compound; theory; remark; result
single Ru adatom on Ru(0001), with a full layer of H in fcc hollows; rev-vdW-DF2; "the same calculation in r2SCAN+rVV10 missed its lab check on barriers; the adatom is metastable, as it's lower once it enters or rearranges the surface; it has partly or wholly broken a bond of the surface; functionals disagree on its spin"; hopping diffusion barrier E_hop along the lowest-barrier direction 0.459 eV
one adsorbed Ru atom on a (110)-oriented Cu substrate compressed by 1.5% along both in-plane directions; DFT (PBEsol); not checked against measurements; "hopping diffusion barrier E_hop along the lowest-barrier direction 0.277 eV; Ea for hopping along the second-fastest diffusion direction 2.271 eV"